According to DFT-r2SCAN, Am$_3$CmV$_4$O$_{16}$ [C222, #21] has an E$_{hull}$ of 0.0 meV atom⁻¹, a cohesive energy of the solid of 6.17 eV per atom, a crystallographic density D$_x$ of 6.96 g/cm³, a net magnetisation of 1 μB per formula unit and a heat of formation with spin-orbit effects included of -3.068 eV per atom.
According to DFT-r2SCAN, SbP2O7 [P21] has a DOS effective mass m$_d$* of the conduction band of 3.0 mₑ, a 300 K effective density of conduction-band states N$_C$ of 1.3e+20 cm⁻³, a separation between the lowest conduction band and the next one of the same spin of 4.15 eV, a hole effective mass of 2.2 mₑ, a density-of-states mass m$_d$* for holes of 4.4 mₑ and an effective DOS N$_v$ (T = 300 K) of 2.3e+20 cm⁻³.
According to DFT-r2SCAN, Hf$_9$InSn$_2$ [P4/mmm, #123] has a 5s-projected electron count per Sn site in the occupied bands of 1.2, an occupied Sn 5s band center relative to the Fermi level of -8.51 eV, a 5p-projected electron count per Sn site in the occupied bands of 3.0 and an occupied Sn 5p band center relative to the Fermi level of -3.37 eV.
At the DFT-r2SCAN level, Ni$_2$Co$_2$Te$_5$ [P-1, #2] shows a mean atomic volume of 20 Å3/atom.